Calculated properties

1. amorphous InGaZnO4 of low density (5.53 g/cm³), O atom (bonded to 1 In and 2 Ga; 3.92 Å from the defect) at interstitial H (charge -1; as a hydroxyl; nearest metals Zn at 2.4 Å, Zn at 2.4 Å, Ga at 2.5 Å, In at 2.9 Å and Ga at 2.9 Å): LAK on r2SCAN geometries (remark: such values missed their lab check; a learned potential made the glass; metals trap two of the electrons, and in HSE06 such forms are almost never as stable as charge +1; includes a lasting rearrangement of the glass) ¹⁷O quadrupole coupling constant (C_Q) 4.12 MHz